DFT results

| Formula | Symmetry | Method | Mean density of states in a window of roughly ±0.4 eV centred on EF [states/eV per atom] |
|---|---|---|---|
| ordered Hf0.5Zr0.5Nb2MoC3 | Pm, no. 6 | PBEsol | 0.440 |
| B6N3As2Sb | Cm, no. 8 | PBEsol | 0.117 |